Simulation summary

According to GGA-PBEsol, ordered Mn2Co4AlSn0.5Si0.5 in C2/m has a mixing enthalpy with respect to R-3m Mn2Co4AlSn and R-3m Mn2Co4AlSi of 3.551 meV/atom, a Poisson's ratio (Hill) of 0.285, a longitudinal sound speed in the polycrystalline material of 6.680 km/s, an aggregate shear-wave velocity VS of 3.664 km/s and an elastic Debye temperature θD of 539.4 K. At the HSE06 level, the (100) MgY2Cu2 surface in P4/mbm (11.4 Å film) (remark: doubtful: it includes the strain energy of another functional's geometry) shows a surface energy σ of 1.24 J/m^2. According to r²SCAN, the point defect v_Pb^0 (site 2 of 2) in InPb2I5 in Fmmm (32-atom cell) has a mean radial displacement of the defect's first coordination shell (positive outward) of -0.006 Å and a maximum atomic displacement in the host lattice of 0.836 Å. According to EAM (force field), TaNiCu in P-6m2 (remark: without LO-TO splitting) has an ω_max(Γ) of 266 cm⁻¹. At the LDA level, the (11-20) Pt2Sn3 surface in R-3c (10.2 Å film) shows a computed bandgap of 0.00 eV. According to PET-MAD-S 1.6 (machine-learned potential), Au substituting for Zn in ScZr2Rh4Zn in R-3m (1 in 4) has a ΔE_sub of 0.28 eV. According to evGW0@PBEsol, the point defect P_As in Ag2AlAsS4 in P1 (1 in 4) (remark: doubtful: the cells may differ in a second way, such as a distortion that only some of them made, so their differences needn't come from the stated change) has a computed largest eigenvalue gap in the neighborhood of the Fermi level of 2.098 eV and a computed ε(lowest unoccupied) − ε(highest occupied) of 2.098 eV. According to MACE-MPA-0 (machine-learned potential), the (110) AgCu2 surface in I4/mmm (9.6 Å film) has a surface energy σ of 1.04 J/m^2.